{"formula": "amorphous In2O3", "case": "In atom (bonded to 5 O at 2.04 to 2.18 Å), defect-free, quenched sample 2", "xc": "HSE06 on r2SCAN geometries", "remark": "such values missed their lab check, which had only other elements; a learned potential made the glass", "¹¹⁵In C_Q [MHz]": 278}